Q: What does ωB97M-V//ωB97X-D3(BJ) give for the gas-phase dissociation Sc(NH2)(OiPr)2⁺ → Sc(NH2)(OiPr)⁺ + OiPr (remark: not checked against measurements)?
A: The reaction energy for dissociation at 0 K is 2.49 eV.

Q: What does RPBE ΔSCF on r2SCAN+rVV10 geometries give for a Ga atom (in Cl2Ga; bonded to 2 Cl, and to 2 Ir of the surface) of reacted GaCl3 (split into Cl2Ga (on Ir) and Cl (on Ir)) on Ir(111), with a quarter layer of O in fcc hollows (2×2) (coverage 0.98 per nm²) (remark: its lab check passed, but had no case like this; its calibration, in a metal, may not carry over; other products may be lower)?
A: The Ga 2p3/2 core-level binding energy (CLBE, Fermi-level reference, aligned to one measured peak) is 1116.74 eV.

Task: estimate the HSE06 on r2SCAN geometries result for P-doped In$_2$O$_3$ (Ia-3, 9.5×10²⁰ cm⁻³, 3.12% of In sites substituted) (periodically repeated neutral dopants, site with 6 O neighbors and point symmetry 2, r2SCAN lattice constants of the pristine host, no SOC) (remark: not checked against measurements).
Answer: ε$_F$ − ε$_c$ for the undoped host with a jellium background at matched electron concentration 1.783 eV

Task: estimate the rev-vdW-DF2 result for the reaction SiH2I2* → SiHI2* + H* on Ni/Si-terminated NiSi(111) precovered with 8.6 CO per nm² (1.16 nm² cell) (remark: not checked against measurements; the surface itself rearranges; it may split as it lands; the layer rearranges into a higher form than its reference, and a lower one may exist).
Answer: reaction energy with each species adsorbed separately 0.38 eV

Task: estimate the PBE0-D3(BJ)/SMD//B3LYP-D4 with no outer waters result for the aqueous conversion of [Mg(C10H12N2O8)(H2O)]²⁻ (distorted octahedral, singlet, ligand bound by 2 amine N and 3 carboxyl O) to [Mg(C10H12N2O8)]²⁻ (octahedral, singlet, ligand bound by 2 amine N and 4 carboxyl O) (balanced by liquid water; ligand, in any protonation state: ethylenediaminetetraacetate) (remark: not checked against measurements).
Answer: ΔG°(25 °C) -11.9 kJ mol⁻¹

Q: What does PBEsol on r2SCAN geometries give for an interstitial Sc atom in amorphous hydrogenated silicon nitride, a-SiN:H, containing 20 at.% H (q = +3 e, Fermi level in mid-gap, arithmetic mean over the global-minimum sites of the cells) (remark: not checked against measurements; the glass is a bond-switching model)?
A: The E$_{sol}$ vs. bulk Sc is 0.65 eV and the solution energy relative to an isolated Sc atom is -3.88 eV.

Q: What does PBE0-D3(BJ) on r2SCAN+rVV10 geometries give for the reaction Si-O + NH3 → Si-NH2 + H-O of one molecule with one Si-O bond in amorphous Y2Si2O7 (at one 1.64 Å bond picked as typical, with the attacked Si bonded to 4 O, and the leaving O to 1 Si and 2 Y at angles of 121° and 128° to the bond) (remark: the same calculation in r2SCAN+rVV10 missed its lab check on reaction energies; a learned potential made the glass; other bonds change too; the search is unsure in glasses with a metal)?
A: The energy change on reaction, starting from the free gas and the gas-free glass (negative when favoured) is 1.03 eV.

Task: estimate the r2SCAN result for boron at an interstitial site (B$_{i}$) in wurtzite beryllium monoxide (P6$_3$mc) (at the energy minimum of the migration path) (remark: depends on the cell's size; an unsure charge correction; not checked against measurements).
Answer: relaxation volume (charge state +3, electron reservoir at the VBM) 6.3 Å3 and defect relaxation volume in charge state +3 at E$_F$ = E$_{CBM}$ 30.0 Å3

Task: estimate the RPBE//rev-vdW-DF2 result for the reaction CF2C(O)CC(CF3)O* → CF2C(O)CC(CF2)O* + F* on Al/Cu-terminated η2-CuAl(001) (axes b < c < a).
Answer: barrier height from the adsorbed reactant to the transition state 0.68 eV

Task: estimate the harmonic transition-state theory on r2SCAN+rVV10//rev-vdW-DF2 result for the reaction SiCl3OCH(CH3)2* → CH3CH(CH3)O* + SiCl3* on Si/Ti-terminated C54-TiSi2(131) (axes a < b < c) (remark: the same calculation in rev-vdW-DF2 missed its lab check on barriers; the path may rise further; a lower path, on which other bonds change too, may exist; only an estimate, as no saddle converged; further bonds break past the saddle).
Answer: log10(k$_1$/s⁻¹), forward step, T = 200 °C 1.7, log10(k$_1$/s⁻¹), forward step, T = 300 °C 3.4, log10(k$_1$/s⁻¹), forward step, T = 400 °C 4.6, log10 of the site-normalized backward rate constant in s⁻¹ at unit coverages, 300 °C -11.7 and log₁₀ of the surface reaction probability per collision from the gas phase at 300 °C -3.9

Task: estimate the r2SCAN+rVV10 result for the band of the antisymmetric C-H stretch of CH3 bonded to N (the highest in wavenumber of 3 such; 2 modes per cell) at the reacting site after the step SiMe2(NMe2)2 → SiMe2(NMe2)* + NMe2* on bare monoclinic HfO2(-111) (1.3 nm² cell) (remark: not checked against measurements; the product may have lower forms).
Answer: I$_{IR}$ per cell (E ⊥ surface) 3.1 km/mol

Task: estimate the DD-r2SCAN result for S on O's site next to Zr on Si's site in α-quartz SiO2 (P3221) (net spin 0 μB at charge +2 and 1 μB at charge +1, in a metastable form at charge +2) (remark: it has rearranged away from the named sites; a lower electronic state was found; such values missed their lab check).
Answer: Franck–Condon shift d$_{FC}$ in charge state +2, from the geometry of charge state +1 2.55 eV and Franck–Condon shift d$_{FC}$ in charge state +1, from the geometry of charge state +2 3.99 eV

Q: What does r2SCAN+rVV10 give for the etch reaction YF3(s) + 2 PMe3(g) → YF3(PMe3)2(g) of YF$_3$ in its bulk form (Pnma)?
A: The overall ΔE per removed atom is 2.68 eV.

Q: What does HSE06 give for K on Al's site in InAlP2 (P-4m2)?
A: The shortest K–P bond length, q = -2 is 2.89 Å and the potassium displacement from the lattice site in the -2 charge state is 0.72 Å.

Q: What does optB88-vdW//rev-vdW-DF2 give for the reaction Ru(Me-amd)2(CO)2* → Ru(CH3NC(CH3)NCH2)(Me-amd)(CO)2* + H* on Al-terminated RuAl(100) precovered with 1.9 CH3CH(CH2)CH3 per nm² (1.61 nm² cell, Me-amd: N,N'-dimethylacetamidinate) (remark: the same calculation in rev-vdW-DF2 missed its lab check on clean surfaces' barriers)?
A: The barrier height from the adsorbed reactant to the transition state is 1.25 eV.

Task: estimate the ωB97M-V/SMD//B3LYP-D4 with 12 explicit outer waters result for [Fe(C$_2$H$_5$O$_7$P$_2$)(H$_2$O)$_4$]− in water (octahedral, quintet, ligand bound by 2 phosphoryl O, protonated at alcohol O and phosphoryl O; ligand, in any protonation state: 1-hydroxyethane-1,1-diphosphonate).
Answer: intrinsic atomic orbital charge summed over the explicit outer waters -0.28 e